Formula  Symmetry  System  Theory  Remark  Result  experimental value
Hf₄BC₃  Pm3̄m  uniaxial strain ε = +0.8% along [111]  r²SCAN  -  computed bandgap 0.0 eV  -
Np  P4/nmm  +1.2% biaxial strain in the (001) plane  r²SCAN  -  lattice parameter a 4.625 angstrom; c 3.438 angstrom; mass per unit volume 21.40 g/cm³; average nearest-neighbor distance ⟨dNN⟩ 2.540 angstrom; smallest first-neighbour distance of neptunium 2.540 angstrom; longest center-to-vertex distance in the Np coordination polyhedron 2.540 angstrom  unstrained Np (β (Ad), P4/nmm): a = 4.9, c = 3.39 Å (form stable at 278-540 C); unstrained Np (β, tetragonal, P4/nmm): density = 19.36 g/cm³ (phase stable at 280-576 C, X-ray density)
Cs₃RbCl₄  Im3̄m  -  HSE06@PBE  -  computed bandgap 6.4 eV  -
AgNi₄Sn  F4̄3m  -  PBEsol  without LO-TO splitting  highest Γ-point phonon frequency 359 cm⁻¹  -